Simulation summary

monoclinic LuMoO4 (space group C2/c) | mTASK | density of states within about 0.4 eV of the Fermi level: 0.128 states/eV per atom | spin polarisation near the Fermi level: 99.99 % | largest spin moment on one atom: 0.908 μB